First-principles data

Compound  Space group  Case  Theory  Remark  Result
FeCo7  P-6m2  +0.8% biaxial strain in the (0001) plane  SevenNet-l3i5 (machine-learned potential)  -  volume 11 Å³/atom
NbP  P-6m2  -  SevenNet-l3i5 (machine-learned potential)  -  volume 16 Å³/atom
Ge2SiN4  Cc  pressurized to 8 GPa  PBEsol  doubtful  hole mass (harmonic mean over directions) 1.266 m_e
MgCdZn2Te4  P-4m2  -  PBE  without LO-TO splitting  highest zone-center phonon frequency 272 cm-1